First-principles data

slab model of the tetragonal Hf₀.₅Zr₀.₅O₂ (101) surface (P42/nmc, free-standing, 5 cation layers), Miller indices referred to a 3.6 × 3.6 × 5.2 Å cell, alternating Hf and Zr planes, 1 H₂O adsorbed per 45 Å² cell on each surface by r2SCAN+rVV10 (remark: this method missed its lab check; the bare film is only metastable) => ΔE per adsorbed H₂O with respect to the clean film (negative when adsorption is favored) -1.810 eV
a free-standing (100) film of 6 cation layers cut from antipolar orthorhombic (Pbca) ZrO2, indexed on a 10.1 × 5.3 × 5.1 Å cell, with 4 H2O taken up on each face per 27 Å² cell by r2SCAN on r2SCAN+rVV10 geometries (remark: the same calculation in r2SCAN+rVV10 missed its lab check; the bare film is only metastable) => ΔE per adsorbed H₂O with respect to the clean film (negative when adsorption is favored) -1.158 eV
a free-standing (101) film of 8 cation layers cut from polar orthorhombic (Pca21) HfO2, polar axis c, with 2 × (OH⁻ added on the positive face and H⁺ added on the negative face) per 36 Å² cell by LDA on r2SCAN+rVV10 geometries (remark: not checked against measurements; includes the effect of the field from its faces' net charge; the bare film is only metastable) => H₂O adsorption energy per pair of charges placed on the faces, relative to the clean slab (negative if exothermic) -2.583 eV